Calculated properties

* Pd2GeSi (space group P21/m), (010) surface, 6.9 Å film: PBE (remark: doubtful: it includes the strain energy of another functional's geometry) γ_surf 1.20 J/m2